First-principles data

When wurtzite MgTe (P63mc, hexagonal) (under uniaxial strain of -3% in the [11-20] direction, other dimensions fixed) is calculated with DFT-LDA (remark: without LO-TO splitting), the ω_max(Γ) is 281 1/cm. We ran HSEsol on Mn2CoSn3 (Cmmm, orthorhombic) (remark: without LO-TO splitting) and found that its ω_max(Γ) is 268 1/cm. We ran DFT (PBEsol) on Na2Li2SnO4 (C2/m, monoclinic) (remark: without LO-TO splitting) and found that its ω_max(Γ) is 586 1/cm. We ran DFT (r2SCAN) on SnMoGe2 (Pmc21) (on the lattice of SnPbGe2) (remark: without LO-TO splitting) and found that its ω_max(Γ) is 222 1/cm. When SrPbO3 (C2/m, monoclinic) is calculated with DFT (r2SCAN) (remark: without LO-TO splitting), the ω_max(Γ) is 601 1/cm. When Ta2AgCu (P4mm) is calculated with DFT (PBEsol) (remark: without LO-TO splitting), the ω_max(Γ) is 182 1/cm. When Cd2B (P-3m1, trigonal) (at the lattice parameters of Mg2B) is calculated with DFT (r2SCAN) (remark: without LO-TO splitting), the ω_max(Γ) is 600 1/cm. We ran DFT (r2SCAN) on ScNbRh4 (F-43m, cubic) (remark: without LO-TO splitting) and found that its ω_max(Γ) is 327 1/cm. We ran DFT (PBEsol) on Cs2AgAuTe2 (P-6m2, hexagonal) (ε_[0001] = -1%, uniaxial) (remark: without LO-TO splitting) and found that its ω_max(Γ) is 144 1/cm. We ran DFT (PBEsol) on Cu7Ge (Fm-3m, cubic) (remark: without LO-TO splitting) and found that its ω_max(Γ) is 251 1/cm. We ran PET-MAD-S 1.6 (machine-learned potential) on ordered Al0.75In0.25Se (Pm-3m, cubic) (ε_[110] = +1.6%, uniaxial) (remark: without LO-TO splitting) and found that its ω_max(Γ) is 193 1/cm. We ran DFT (r2SCAN) on CsClF (I4/mmm, tetragonal) (remark: without LO-TO splitting) and found that its ω_max(Γ) is 412 1/cm.